Simulation summary

| compound | space group | case | functional | lowest optical phonon at the zone centre (negative if imaginary) [cm⁻¹] |
|---|---|---|---|---|
| Nb₃MoRu₂ | #65 | +1.5% biaxial strain in the (001) plane | r2SCAN meta-GGA | 113.5 |